DFT results

Crystal; Symmetry; System; Method; Remark; Mean atomic volume [Å^3/atom]
Sb2S2Se; R-3m; at 1.5 GPa; CHGNet 0.3.0+D3(BJ) (machine-learned potential); doubtful: it relaxed to a cell whose proportions differ from the given one's by over 8%; 22.7
HfV3Ga2N2; P3m1; -; SevenNet-0 (machine-learned potential); -; 12.9
Si5C; P3m1; -1.6% biaxial strain in the (0001) plane; r2SCAN+rVV10; -; 16.3
Hg8S3SeTe4; P3m1; -; Stillinger-Weber (force field); -; 29.5